{"compound": "YSH", "space_group": "P-6m2", "method": "HSE06", "remark": "doubtful: it includes the strain energy of another functional's geometry", "heat of formation [eV per atom]": -1.73}
{"compound": "Y2SiSe", "space_group": "I41/amd", "method": "HSE06", "remark": "doubtful: it includes the strain energy of another functional's geometry", "heat of formation [eV per atom]": -1.52}